DFT results

## monoclinic zirconium oxide [P2₁/c], H in an interstitial position next to a Ca-for-Zr substitution (Hᵢ–Ca_Zr), charge 0, spin 1/2, about C1 symmetry, nucleus: Zr with 7 O at 2.05 to 2.32 Å, 2.14 Å from the atom with the most spin
HSE06 results
remark: this charge is never the stable one
e²qQ/h (⁹¹Zr): 24.9 MHz
asymmetry of the EFG tensor: 0.82
integrated spin magnetization in the atom's Voronoi volume: -0.008 electrons
spin-up minus spin-down s occupation in the atom's PAW sphere: -0.002 electrons
PAW-sphere p spin population of the atom: -0.001 electrons
d-projected spin magnetization within the atom's PAW sphere: -0.007 electrons

## ordered Hf₀.₅Zr₀.₅O₂ [Pc], W-for-Hf substitution next to an Al-for-Zr substitution (WHf–AlZr), polar orthorhombic phase, Hf and Zr in alternate (001) planes, charge +2, spin 1/2, about C1 symmetry, nucleus: Zr with 7 O at 2.06 to 2.30 Å, 3.64 Å from the atom with the most spin
DD-PBE0 on HSE06 geometries results
e²qQ/h (⁹¹Zr): -17.5 MHz
integrated spin magnetization in the atom's Voronoi volume: -0.001 electrons